Simulation summary

LaO2Rb (space group R-3m) was studied in r2SCAN meta-GGA, where its calculated Eg equals 3.87 eV.

Ag2ScY (space group Fm-3m) was studied in DFT (PBE), where its volume equals 22.3 Å^3/atom.